Calculated properties

compound & case & method & remark & ⁶⁷Zn C_Q [MHz] \\
\hline
low-density amorphous InGaZnO$_{4}$ (5.24 g/cm³) & Zn atom (bonded to 4 O; 2.61 Å from the defect) at an O vacancy (charge 0; the missing O was bonded to 1 In, 1 Ga and 1 Zn; nearest metals Zn at 1.6 Å, Ga at 1.8 Å, In at 2.5 Å, Zn at 2.6 Å and In at 3.1 Å) & HSE06 on r2SCAN geometries & such values missed their lab check; a learned potential made the glass & 9.2 \\